Simulation summary

* ordered Hf0.5Zr0.5FeSi [P-62m]: SevenNet-l3i5 (machine-learned potential) lowest optical phonon at the zone centre (negative if imaginary) 84.25 cm⁻¹
* ZrTe2 [P-3m1], on the lattice of RhTe2: PBE+D3(BJ) lowest optical phonon at the zone centre (negative if imaginary) 145.8 cm⁻¹
* HgTe [P3_221], at 1 GPa: MACE-MPA-0 (machine-learned potential) lowest optical phonon at the zone centre (negative if imaginary) 25.14 cm⁻¹
* CuNi3 [Pm-3m]: EAM (force field) lowest optical phonon at the zone centre (negative if imaginary) 202.5 cm⁻¹
* chalcopyrite CuAlSe2 [I-42d], +1.5% biaxial strain in the (001) plane: DFT (PBEsol) lowest optical phonon at the zone centre (negative if imaginary) 60.16 cm⁻¹
* lithium formate monohydrate (LiCH3O3): MACE-MPA-0+D3(BJ) (machine-learned potential) lowest optical phonon at the zone centre (negative if imaginary) 43.95 cm⁻¹
* BaCaLuAsO6 [F-43m]: DFT (PBE) lowest optical phonon at the zone centre (negative if imaginary) -123.8 cm⁻¹
* Ca2NH [P-3m1], +3% shear strain between [11-20] and [1-100]: PET-OMAD-S (machine-learned potential) lowest optical phonon at the zone centre (negative if imaginary) 177.7 cm⁻¹